First-principles data

Calculations on the band of the O-H stretch of weakly hydrogen-bonded OH bonded to Si (the higher in wavenumber of 2 such; 2 modes per cell) at the reacting site before the step O-H* + BCl3 → O-BCl2* + HCl on α-cristobalite SiO2(101) with 4.9 single silanols per nm² (1.6 nm² cell) with r2SCAN+rVV10 (remark: such values missed their lab check in r2SCAN+rVV10) yield an intensity-weighted mean harmonic frequency of 3773 1/cm and an ω_harm (D in place of H) of 2747 1/cm.